Calculated properties

Calculations on ScTaP2 (P63/mmc) with PET-MAD-S 1.6 (machine-learned potential) yield a Hill shear modulus of 77.20 GPa, a VRH Young's modulus of 194.7 GPa, a stiffness matrix element C11 of 229.2 GPa, a stiffness matrix element C12 of 82.11 GPa, a stiffness matrix element C13 of 101.0 GPa and a stiffness matrix element C33 of 194.9 GPa.
Calculations on Sc7V (P-6m2) with PET-OMat-S (machine-learned potential) yield a Hill shear modulus of 20.42 GPa, a VRH Young's modulus of 54.55 GPa, a stiffness matrix element C11 of 78.94 GPa, a stiffness matrix element C12 of 52.79 GPa, a stiffness matrix element C13 of 34.74 GPa and a stiffness matrix element C33 of 95.97 GPa.